amorphous InGaZnO4, O atom (neighbours Zn at 1.97 Å (which has 5 O), Zn at 2.00 Å (4 O), Zn at 2.05 Å (4 O), In at 2.07 Å (5 O); 2.44 Å from the defect) at interstitial H (charge -1; as H on metal; nearest metals Zn at 1.6 Å, Zn at 1.8 Å, In at 2.7 Å, In at 2.7 Å and Zn at 3.2 Å) by r2SCAN ΔSCF (remark: not checked against measurements; a learned potential made the glass; usually not the lowest form at this charge; includes a lasting rearrangement of the glass; without the cell's charged background, about 0.2 eV higher per unit of positive charge) -> O 1s binding energy relative to the average for oxygen in the defect-free film -0.90 eV